## FePt2Ni in P4/mmm, Cd replacing Ni (Cd_Ni), doped with 25% cadmium
optB88-vdW results
density of states within about 0.4 eV of the Fermi level: 0.984 states/eV per atom
spin polarisation near the Fermi level: -57.09 %
net spin moment of the cell: 17.28 μB
largest spin moment on one atom: 3.088 μB

## Hf4NiSi in P4/mcc, neutral antisite Hf on the Ni sublattice (Hf_Ni), 24-atom supercell
r2SCAN results
density of states within about 0.4 eV of the Fermi level: 0.864 states/eV per atom

## SrPtNiGa2 in P4/nmm, neutral Ni-on-Ga antisite (4-fold site), 30-atom cell
HISS results
density of states within about 0.4 eV of the Fermi level: 0.382 states/eV per atom

## Ba2IrO4 in I4/mmm, Sc replacing Ir (Sc_Ir), sublattice concentration 1/5
MS-B86bl results
density of states within about 0.4 eV of the Fermi level: 0.399 states/eV per atom

## Hf3TaSe8 in P-3m1, neutral antisite Ta on the Hf sublattice (Ta_Hf) (site 1 of 2), 36-atom supercell
MN15-L results
density of states within about 0.4 eV of the Fermi level: 0.310 states/eV per atom

## Mn in Fm-3m
HSE03 results
density of states within about 0.4 eV of the Fermi level: 0.783 states/eV per atom

## Ti2Ru3IrAl2 in P4/mmm
HSE06 results
density of states within about 0.4 eV of the Fermi level: 0.229 states/eV per atom

## NbIr7 in Fm-3m, neutral C interstitial (C_i), 32-atom supercell
r2SCAN results
density of states within about 0.4 eV of the Fermi level: 0.690 states/eV per atom